Calculated properties

| compound | space group | system | method | remark | result | measured |
|---|---|---|---|---|---|---|
| NiZr(BO3)2 | R-3 | - | r2SCAN+U | - | ΔHf -2.73 eV atom⁻¹ | - |
| rhombohedral germanium telluride | - | - | rev-vdW-DF2 | - | magnetic moment per atom 0.00 Bohr magnetons per atom | - |
| Al2HfSi | No. 119 | - | r²SCAN | - | magnetic moment per atom 0.00 Bohr magnetons per atom | - |
| InHg2Ca | No. 225 | - | r2SCAN+rVV10 | - | ΔHf -0.46 eV atom⁻¹ | - |
| BaCa2Ru2O7 | Cmc21 | (111) surface | r²SCAN | - | surface energy σ 1.08 J/m² | - |
| ordered Cs0.75Rb0.25Sc3Hf2N6 | No. 164 | - | r²SCAN | with most of the surface rearranged | Wulff-shape surface energy Σγ_hkl A_hkl/ΣA_hkl 1.27 J/m²; flatness of the Wulff construction 1; elongation of the crystal's equilibrium form 1.09; 5 nm particle formation energy -1.675 eV atom⁻¹ | - |
| CuY4Na3Se2S6 | No. 8 | - | r²SCAN | - | calculated lowest direct bandgap 1.71 eV | - |
| Ti2Al6Mg6SrO20 | No. 148 | - | r2SCAN+U | - | calculated bandgap 4.03 eV | - |
| Zn3Ni7 | No. 65 | - | r²SCAN | - | density 9.06 g/cm³; decomposition energy (negative if stable) 29 meV atom⁻¹; E_coh 3.82 eV atom⁻¹; Fermi-level density of states 0.68 per eV per atom | - |
| Mo2B (dimolybdenum boride) | No. 194 | - | r²SCAN | - | density 8.64 g/cm³; E_coh 5.63 eV atom⁻¹; Fermi-level density of states 0.675 per eV per atom | Mo2B (tetragonal, I4/mcm): density 9.2 g/cm³ (298 K) |
| Al3Pd2Y | No. 191 | interstitial He atom | r²SCAN | in a cell of 18 atoms | binding energy Eb of one inserted He atom -1.65 eV; change in cell volume induced by one extra helium atom 5.0 Å^3 | - |
| La4Si4O13 | No. 2 | - | r²SCAN | - | modulus of rigidity 45 GPa; Young's modulus E 116 GPa | - |
| In3Se2 | No. 166 | - | r2SCAN+rVV10 | - | ΔHf -0.48 eV atom⁻¹ | - |
| Hf2GeAsS4 | No. 164 | - | DD-r2SCANH with spin-orbit coupling | - | calculated bandgap 1.04 eV | - |
| ScInS2 | R-3m | - | r2SCAN+rVV10 | - | cell volume per atom 22.3 Å³ per atom | - |
| HfCd2O4 (001) | No. 91 | - | r²SCAN | - | surface energy σ 1.04 J/m² | - |